DFT results

## Σ43 (335)[1-10] symmetric tilt grain boundary in diamond-cubic Si
r2SCAN results
remark: may depend on the cell's size
r_min(Si–Si): 2.29 Å